Computed values

compound & space group & system & theory & remark & result \\
\hline
SiO2 (amorphous, surface OH: 4.1 nm⁻²) & - & band of the rock of CH2 bonded to C and N (the lower in wavenumber of 2 such; 2 modes per cell) at the reacting site after the step O-H* + SiMe3(NC4H8) → O-SiMe2(NC4H8)* + CH4, cell area 1.5 nm² & r2SCAN+rVV10 & such values missed their lab check in r2SCAN+rVV10; one small patch, and a learned potential made the glass; the product may have lower forms & intensity-weighted average harmonic wavenumber 969 cm^-1 \\
gas-phase silylation Cu(dmap)2 + Si2H6 → Cu(SiH3)(dmap) + SiH3OCH(CH2N(CH3)2)(CH3) & - & dmap: 1-dimethylamino-2-propoxide & transition-state theory with Eckart tunneling on r2SCAN-D4//ωB97X-D3(BJ) & not checked against measurements & decadic logarithm of the reaction rate constant in cm³ per molecule per second at 100 °C in the high-pressure limit -20.0; decadic logarithm of the reaction rate constant in cm³ per molecule per second at 200 °C in the high-pressure limit -19.1; decadic logarithm of the reaction rate constant in cm³ per molecule per second at 300 °C in the high-pressure limit -18.5; decadic logarithm of the reaction rate constant in cm³ per molecule per second at 400 °C in the high-pressure limit -18.0 \\
HfF4 (100) & - & ligand transfer F* + Zn(CH3)2 → CH3* + ZnF(CH3), which hands CH3 to a top Hf atom (originally bonded to 6 F), 1.52 nm² surface cell & ωB97M-V//r2SCAN+rVV10 & r2SCAN+rVV10 missed its lab check on barriers; the saddle covers only part of the step; the saddle may be that of another motion & activation energy from the adsorbed state 0.20 eV; apparent activation barrier relative to the separated reactants -0.64 eV; Ea,rev (from the adsorbed products) 0.19 eV; overall energy barrier, desorption included (largest energy rise from any state to any later state) 1.98 eV \\
a regular As-As bond with added NH near the interface of Al2O3 on As-terminated In0.5Ga0.5As(001) & - & 1.2 Å into the In0.5Ga0.5As from interface 1, the upper As-terminated (001) face of In0.5Ga0.5As against Al2O3 & hybrid DFT (HSE06) & one site in one model; shallow levels aren't counted; a lower structure may be missing; includes a wider rearrangement of the stack & most stable defect charge state with the Fermi energy at the valence-band maximum of In0.5Ga0.5As 1 e; most stable defect charge when the Fermi energy is at the bottom of the In0.5Ga0.5As conduction band 0.00 e \\
the reaction Al(C2H5)I* → Al(C2H5)* + I* on Al-terminated D023-ZrAl3(110) & - & - & RPBE//rev-vdW-DF2 & no saddle was found on the path; the top lies below the separated reactants or products & barrier along the proposed path, relative to the adsorbed reactant -0.01 eV \\
In-Ga-O in the amorphous phase (In:Ga at. ratio 2:1) & - & In atom (neighbours O at 2.12, 2.18, 2.19, 2.24 and 2.37 Å; H at 1.79 Å; nearest metal In at 3.20 Å; 1.79 Å from the defect) at an O vacancy holding one H (charge -1; as H on metal; the missing O was bonded to 2 In and 1 Ga; nearest metals Ga at 1.6 Å, In at 1.9 Å, In at 2.4 Å, In at 3.1 Å and Ga at 3.1 Å) & DFT (r2SCAN) & such values missed their lab check, which had only other elements; a learned potential made the glass; metals trap two of the electrons, and in HSE06 such forms are almost never as stable as charge +1 & ¹¹⁵In quadrupolar coupling constant C_Q -242 MHz; EFG asymmetry parameter η 0.42 \\
gas-phase ligand-exchange reaction WH3Cl3 + AlH3 → WH4Cl2 + AlH2Cl & - & - & ωB97X-D3(BJ) & - & internuclear separation of the reacting W–Cl bond in the first reactant 2.26 Å; MBO of the reacting W–Cl bond in reactant 1 1.15; q_Hirshfeld(W) in the first reactant 0.44 e; length of the reacting Al–H bond in the second reactant 1.59 Å; Mayer bond order of the reacting Al-H bond in the second reactant 0.95; q(Al) (Hirshfeld, second reactant) 0.49 e \\
w-Al0.67Sc0.33N(0001) capacitor (Mo(110) electrodes, shorted, V = 0) & - & 8 cation planes thick, ordered alloy with zigzag chains of the rarer cation, bcc Mo strained to fit the film, single domain, with Si in place of all the outermost cations at its top interface, polarized away from the top interface & RPBE on r2SCAN+rVV10 geometries & the same calculation in HSE06 missed its lab check; an interface reacted & electron injection barrier at the electrode from which the polarization points away 0.68 eV; Φn (P pointing toward the interface) 1.19 eV; hole barrier height for polarization directed away from the interface 2.15 eV; hole barrier height for polarization directed toward the interface 1.64 eV \\
RuCp2 adsorbed on bare W(110) & - & adsorbed without dissociation, 0.88/nm² & RPA@PBEsol//r2SCAN+rVV10 & not checked against measurements; the RPA's k-mesh may be too coarse; partly dissociated, with a bond stretched by over 18% & Ead (negative values indicate attraction to the surface) -3.39 eV \\
Ru substituting for Al at the coincidence interface of Al3Sc(111) with Ti(0001) & - & substituting for Al 3.6 Å from the interface plane, one solute atom per 0.87 nm², matched at 1:4 surface cells, rotated by 0°, Ti strained by -1.6% and -1.6% & DFT (r2SCAN) & not checked against measurements; an idealized interface, with no sites tried inside the Ti & solute segregation energy, referenced to a substitutional site in bulk Al3Sc (negative values favour segregation) 0.20 eV \\
gaseous CHCl=CHCl & - & name: (Z)-1,2-dichloroethylene & binary-encounter-Bethe (BEB) theory on G0W0 levels//ωB97X-D3(BJ) & this method missed its lab check & maximum total ionisation cross section by electron impact 11.4 Å² \\
amorphous In-Ga-Zn oxide (In:Ga:Zn = 10:1:1) & - & In atom (bonded to 5 O; 3.06 Å from the defect) at an O vacancy (charge +2; the missing O was bonded to 4 In; nearest metals In at 2.3 Å, In at 2.5 Å, In at 2.5 Å, In at 3.1 Å and In at 3.6 Å) & DFT (r2SCAN) & not checked against measurements; a learned potential made the glass; without the cell's charged background, about 0.2 eV higher per unit of positive charge; with the core hole its sign may differ & In 1s BE shift (initial state only) vs. mean In BE of the defect-free film 0.33 eV; ΔEB(In 1s, initial state) with respect to the same site in the defect-free cell 0.45 eV \\
the aqueous cleavage of the Sc-O bond of Sc(OH)F(H2O)-OSc(OH)2(H2O) (a cluster model of Sc2O3) by HF with H3O⁺ & - & 3 further explicit waters, etchant at 1 mol/L, its parts already together, a path on which the metal first binds the new group & ωB97M-V/C-PCM//B3LYP-D4 & this method missed its lab check; another path, with a much lower barrier, may be taken instead; the metal has fewer neighbors than in many solids, so may react far more easily than its film; the metal may hold too few waters; ωB97M-V's barriers on metals are below measured ones; forms with a further bridge, which can be much lower, were left out & Gibbs free energy barrier at 25 °C (largest rise from the reactants or any preceding minimum) 38.3 kJ mol⁻¹; common logarithm of the transition-state theory (TST) rate per bond per second with 1 molar pre-associated etchant at 25 °C 6.1 \\
short-circuited Ru(0001)/wurtzite Al0.67Sc0.33N(0001)/Ru(0001) capacitor & - & 8 cation planes thick, ordered alloy with zigzag chains of the rarer cation, hcp Ru strained to fit the film, abrupt single-domain model, with 1/3 N added for each outermost cation at its top interface, polarized away from the top interface & r2SCAN+rVV10 & not checked against measurements & out-of-plane electric field Ez inside the film (negative if antiparallel to P) -1.8 MV/cm \\
GaN & P63mc & cleavage through a sheet of B on Ga sites in the (10-10) plane, wurtzite structure, 1.51 B per nm² or 1 per 4 primitive cells of the plane, neutral cell, cut between atomic planes 1.84 Å apart, with Ga and N outermost on both sides & r2SCAN+rVV10 on r2SCAN geometries & not checked against measurements & change in work of separation per B solute atom vs. the undoped crystal, without surface relaxation 0.22 eV; rigid-block cohesive strength estimated at the separation of maximum traction in r2SCAN 39.4 GPa; estimated change in peak cohesive stress (σ_max − σ_max,pure)/σ_max,pure at the r2SCAN peak-traction opening 2.3 % \\
cubic boron nitride & - & silicon atom occupying a boron lattice site, charge 0, spin 1/2, about C3v symmetry, nucleus: B with 4 N at 1.55 to 1.57 Å, 2.58 Å from the atom with the most spin, mean of 3 alike & r2SCAN on HSE06 geometries & this charge is never the stable one; the cell is far too small for this state & ¹¹B quadrupolar coupling constant CQ 0.52 MHz; N↑ − N↓ in the atom's Voronoi cell 0.014 electrons \\
O vacancy occupied by a single H atom in amorphous In-Ga-Zn-O (In:Ga:Zn = 4:1:1) & - & average over sites & DD-PBE0 + transition-state theory with r2SCAN prefactors & a learned potential made the glass; not checked against measurements; in r2SCAN it would probably ionise first at some sites & log10 of the hop rate (s⁻¹) for the lowest-barrier jump of metal-bound H to form a hydroxyl, charge state +1, 100 °C -2.0 \\
bare θ-TaN(0001), ending in Ta & - & C atom (in C6MoO6; bonded to O and Mo; one of 2 alike) of reacted Mo(CO)6 (split into C5MoO5 (on Ta) and CO (on Ta)), areal coverage of 1.12 per square nanometer & r2SCAN+rVV10 & the surface is metastable, as it has a lower form; other products may be lower & bonded C–O distance 1.14 Å; bonded C–Mo distance 2.05 Å; height z (z = 0 at the top heavy atom of the adsorbate-free surface) 3.9 Å \\
elemental silicon-I & - & substitutional selenium complexed with interstitial oxygen, charge +1, spin 1/2, about Cs symmetry, nucleus: O with 2 Si at 1.60 to 1.64 Å, part of the defect, 3.86 Å from the atom with the most spin & DD-PBE0 on HSE06 geometries & probably depends on the cell's size & ¹⁷O A_iso -0.31 MHz; ¹⁷O dipolar hyperfine coupling T (A∥ = a_iso + 2T) -1.02 MHz; eQV_zz/h at the ¹⁷O nucleus -5.08 MHz; N↑ − N↓ in the atom's Voronoi cell 0.007 electrons \\
Al-segregated Cu(111)/W(110) coincidence interface & - & solute coverage 1 atom per 1.11 nm², 10:8 coincidence cell, 5.3° rotation, W strained -0.3% and -2.3% & DFT (r2SCAN) & this method missed its lab check; an idealized interface, with no sites tried inside the W; the conductor would break within itself first & solute-induced change in the work of separation per solute atom in the Rice-Wang model, solute on the W side after fracture (negative = embrittling) 0.48 eV; areal change in interface separation energy caused by the solute, solute left on the W surface 0.07 J m⁻² \\
amorphous Ga2O3 & - & Ga atom (bonded to 4 O; 3.17 Å from the defect) at interstitial H (charge -1; as H on metal; nearest metals Ga at 1.7 Å, Ga at 1.9 Å, Ga at 2.8 Å, Ga at 3.2 Å and Ga at 3.3 Å) & DFT (r2SCAN) & such values missed their lab check; a learned potential made the glass; usually not the lowest form at this charge & NQCC C_Q for Ga-71 20.1 MHz; EFG asymmetry parameter η 0.82 \\
H loss from adsorbed AlH(CH3)2 to give Al(CH3)2* and H* on the Al/Sc termination of Al3Sc(111) after preadsorption of 4.3 N(CH3)2/nm² & - & surface cell area 1.16 nm² & harmonic transition-state theory on rev-vdW-DF2 & this method missed its lab check on clean surfaces' barriers; any barrier to entering the layer is left out & decadic logarithm of the reactive sticking coefficient at 300 °C in the absence of blocking by the layer 0.0 \\
a-InGaZnO4 functionalized with OH at 6.9 groups/nm² & - & C atom (in C4H12N2Sn; bonded to 3 H and N; one of 4 alike) of the adsorbed product of the step O-H* + O-Sn(NMe2)3* → (O)2Sn(NMe2)2* + HNMe2 (earlier: Sn(NMe2)4 binds at O-H and loses NMe2 as HNMe2), areal coverage of 0.86 per square nanometer & r2SCAN on r2SCAN+rVV10 geometries & one small patch, and a learned potential made the glass; the surface is metastable, as it has a lower form; the product may have lower forms & ground-state QTAIM charge of C 0.43 e; QTAIM charge of C in the presence of the core hole, including the hole's charge -0.74 e; Bader electrons gained by the adsorbate upon core-hole creation (overestimates the charge transfer) 0.14; CLS_max − CLS_min for C 1s over like atoms (initial state) 0.12 eV \\
monoclinic HfO2 & P21/c & Ti on Hf's site next to Zr on Hf's site, charge +1, spin 1/2, about C1 symmetry, nucleus: O with 1 Ti at 1.88 Å and 2 Hf at 2.16 to 2.21 Å, 2.59 Å from the atom with the most spin & r2SCAN on HSE06 geometries & - & eQV_zz/h at the ¹⁷O nucleus -1.97 MHz; N↑ − N↓ in the atom's Voronoi cell 0.110 electrons \\
RuCp2 adsorbed on bare RuAl(110) & - & coverage 1.00 per nm², intact & r2SCAN+rVV10 & partly dissociated, with a bond stretched by over 18%; at best metastable, as a reacted form is lower in r2SCAN+rVV10 & net Bader charge of the adsorbate -1.55 e \\
the gas-phase dissociative ionization e⁻ + As(iPr)3 → As(iPr)2⁺ + iPr + 2 e⁻ & - & - & ωB97M-V//ωB97X-D3(BJ) & not checked against measurements & thermochemical threshold Eth(0 K) 9.57 eV \\
wurtzite AlN with Mg on 12.5% of the cation sites and compensating vacancies on 4.17% of the N sites & - & stress-free, one quasi-random Al42Mg6N46 cell & HSE06 on r2SCAN+rVV10 geometries & this method missed its lab check & calculated band gap Eg (counting any defect levels) 1.85 eV \\
pristine rhodium (111) substrate & - & C atom (bonded to H and 2 C, and to Rh of the surface; one of 4 alike) of intact adsorbed CpH, areal coverage of 1.01 per square nanometer & r2SCAN ΔSCF on r2SCAN+rVV10 geometries & not checked against measurements & core-level C 1s binding-energy shift (relative to C bonded to H and 2 C in gaseous CpH, a mean over 4 such atoms, after adding the adsorbate-free surface's work function) -1.33 eV; initial-state part of the C 1s shift (relative to C bonded to H and 2 C in gaseous CpH, a mean over 4 such atoms, after adding the adsorbate-free surface's work function) 1.75 eV; final-state (screening) part of the C 1s shift (relative to C bonded to H and 2 C in gaseous CpH, a mean over 4 such atoms, after adding the adsorbate-free surface's work function) -3.08 eV \\
fluorinated wurtzite ZnO(10-10), with 11.9 F per nm² & - & Si atom (in ClH2Si; bonded to 2 H and Cl, and to F of the surface) of reacted SiH2Cl2 (split into ClFH2Si (with F from the slab, with no bond to the surface) and Cl (on Zn)), coverage 0.75 per nm² & r2SCAN ΔSCF on r2SCAN+rVV10 geometries & its lab check passed, but had no case like this; the surface is metastable, as it has a lower form; other products may be lower & BE(Si 2p3/2) relative to E_vac of the surface prior to adsorption (single-line experimental calibration) 108.91 eV \\
hydroxylated hexagonal La2O3(0001) (10.0 OH/nm²) & - & surface O atom (bonded to H and 2 La, and to Ta of the adsorbate; donating an H bond to O; 0.1 Å above the adsorbate-free surface's top heavy atom) beside the adsorbed product of the step O-H* + Ta(NMe2)5 → O-Ta(NMe2)4* + HNMe2, areal coverage of 0.83 per square nanometer & PBEsol ΔSCF on r2SCAN+rVV10 geometries & its lab check passed, but had no case like this; one of several forms of this termination; the surface is metastable, as it has a lower form; the substrate's O line converged slowly; the product may have lower forms; a little less sure, as it converged slowly & binding energy offset of the oxygen 1s photoemission peak from the substrate's own peak 2.29 eV \\
one osmium atom adsorbed on the bare (0001) face of β-phase Si3N4 & - & - & transition-state theory on r2SCAN+rVV10 & this method missed its lab check on barriers; the surface is metastable, as it has a lower form & hopping rate per path in the easiest direction at 25 °C 9.9e-38 s⁻¹; hopping rate per path in the easiest direction at 100 °C 9.6e-28 s⁻¹; hopping rate per path in the easiest direction at 250 °C 2.3e-16 s⁻¹; hopping rate per path in the easiest direction at 400 °C 4.8e-10 s⁻¹ \\
In-Zn-O in the amorphous phase (In:Zn at. ratio 5:1) & - & O atom (of a hydroxyl; neighbours Zn at 2.02 Å (which has 4 O), In at 2.18 Å (6 O), In at 2.37 Å (6 O); H at 0.992 Å; 0.99 Å from the defect) at interstitial H (charge +1; as a hydroxyl; nearest metals Zn at 2.4 Å, In at 2.6 Å, In at 2.7 Å, In at 3.0 Å and In at 3.1 Å) & DFT (r2SCAN) & not checked against measurements; a learned potential made the glass; without the cell's charged background, about 0.2 eV higher per unit of positive charge; with the core hole its sign may differ & O 1s BE shift (initial state only) vs. mean O BE of the defect-free film 0.73 eV; ΔEB(O 1s, initial state) with respect to the same site in the defect-free cell 0.73 eV \\